Calculated properties

Q: What does OFR2 give for Ir substituting for Ti (12-fold site) in Ti5Se4 (I4/m) (1 in 15) (remark: doubtful: it includes the strain energy of another functional's geometry)?
A: The substitutional energy is 0.7 eV.

Task: estimate the DFT-r2SCAN result for a S-for-Se substitution in Sr<sub>3</sub>SeTe<sub>2</sub> (C2/m) (1 in every 5 substituted).
Answer: substitutional energy 0.0 eV

Q: What does PET-OMat-S (machine-learned potential) give for a Mn-for-Ag substitution in AgRhBa<sub>2</sub>N (P4/mmm) (1 in every 6 substituted)?
A: The substitutional energy is 2.2 eV.

Task: estimate the rVV10 result for a P-for-Te substitution (5-fold site) in CoTaTe<sub>2</sub> (P2<sub>1</sub>/c) (1 in every 16 substituted).
Answer: substitutional energy -0.4 eV

Task: estimate the DFT-PBEsol result for a Ca-for-Ba substitution in BaSe<sub>2</sub>S (P-42<sub>1</sub>m) (1 in every 8 substituted).
Answer: substitutional energy 0.8 eV

Task: estimate the rSCAN result for a Hf-for-Ti substitution in Al<sub>16</sub>Rh<sub>7</sub>Ti<sub>6</sub> (Fm-3m) (1 in every 6 substituted) (remark: doubtful: it includes the strain energy of another functional's geometry).
Answer: substitutional energy -0.2 eV

Q: What does DFT-HSE06 give for a Si-for-Sb substitution in Zn<sub>2</sub>BaSb<sub>2</sub> (I4/mmm) (1 in every 10 substituted) (remark: doubtful: it includes the strain energy of another functional's geometry)?
A: The substitutional energy is 1.4 eV.

Task: estimate the DFT-r2SCAN result for a Bi-for-Ga substitution in GaTa<sub>2</sub>C MAX phase (P6<sub>3</sub>/mmc) (1 in every 8 substituted).
Answer: substitutional energy 2.3 eV

Q: What does PET-OMAD-S (machine-learned potential) give for a Li-for-Pb substitution in PbO<sub>2</sub> (lead dioxide) (Pnma) (1 in every 8 substituted)?
A: The substitutional energy is 3.5 eV.

Q: What does r2SCAN-L give for an Ag-for-Pt substitution in AuPdPt<sub>2</sub>Mg<sub>4</sub> (R-3m) (1 in every 8 substituted) (remark: doubtful: it includes the strain energy of another functional's geometry)?
A: The substitutional energy is 1.4 eV.

Q: What does MS-PBEl give for Ge substituting for Sn in Hf5SnSb2 (C2/c) (1 in 4) (remark: doubtful: it includes the strain energy of another functional's geometry)?
A: The substitutional energy is -0.8 eV.

Task: estimate the DFT (LDA) result for a Sn-for-Al substitution (site 1 of 3) in Al<sub>3</sub>GaN<sub>2</sub>As<sub>2</sub> (Pm) (1 in every 12 substituted) (remark: doubtful: it includes the strain energy of another functional's geometry).
Answer: substitutional energy 2.0 eV

Q: What does DFT-PBEsol give for an Ir-for-Si substitution in Co<sub>3</sub>Si (P6<sub>3</sub>/mmc) (1 in every 6 substituted)?
A: The substitutional energy is 1.7 eV.

Task: estimate the MS0 result for a Se-for-Te substitution (site 2 of 2) in ScTe (scandium monotelluride) (P6<sub>3</sub>/mmc) (1 in every 16 substituted).
Answer: substitutional energy -0.7 eV

Q: What does r2SCAN+D3(BJ) give for a Ga-for-Pd substitution in In<sub>7</sub>Pd<sub>3</sub> (Im-3m) (1 in every 12 substituted) (remark: doubtful: it includes the strain energy of another functional's geometry)?
A: The substitutional energy is 1.8 eV.

Task: estimate the SG4 result for a Hg-for-Zn substitution in Zn<sub>2</sub>WTi<sub>3</sub> (P4/mmm) (1 in every 8 substituted) (remark: doubtful: it includes the strain energy of another functional's geometry).
Answer: substitutional energy 0.1 eV

Task: estimate the PET-OMAD-S (machine-learned potential) result for a Sc-for-Sn substitution (site 2 of 2) in SnSiGe<sub>2</sub> (R3m) (1 in every 8 substituted).
Answer: substitutional energy 0.3 eV

Task: estimate the DFT-PBEsol result for an I-for-Se substitution (site 1 of 2) in Y<sub>8</sub>Ge<sub>3</sub>TeSe<sub>4</sub> (R-3m) (1 in every 8 substituted).
Answer: substitutional energy 2.3 eV

Task: estimate the DFT (LDA) result for a Cl-for-S substitution (site 1 of 3) in Mo<sub>3</sub>WS<sub>3</sub>Se<sub>5</sub> (Pm) (1 in every 6 substituted) (remark: doubtful: it includes the strain energy of another functional's geometry).
Answer: substitutional energy 1.1 eV

Q: What does DFT-PBEsol give for a K-for-Na substitution in Au<sub>3</sub>LiNa<sub>2</sub> (P6<sub>3</sub>/mmc) (1 in every 12 substituted)?
A: The substitutional energy is 0.5 eV.

Q: What does DFT-r2SCAN give for Ga substituting for Ge (next to 2 Ge and 2 Si) in Sn2Ge3Si7 (Cm) (1 in 9)?
A: The substitutional energy is 0.2 eV.

Task: estimate the SevenNet-l3i5 (machine-learned potential) result for an Al-for-In substitution in InRhLa<sub>4</sub> (C2/c) (1 in every 4 substituted).
Answer: substitutional energy 0.3 eV

Task: estimate the DFT-HSE06 result for a Pb-for-Si substitution in Ti<sub>5</sub>Si<sub>2</sub>Bi (Fmmm) (1 in every 8 substituted).
Answer: substitutional energy 2.7 eV

Task: estimate the DFT-PBEsol result for a Cl-for-O substitution in Mg<sub>2</sub>Ca<sub>6</sub>O (Fm-3m) (1 in every 4 substituted).
Answer: substitutional energy 2.7 eV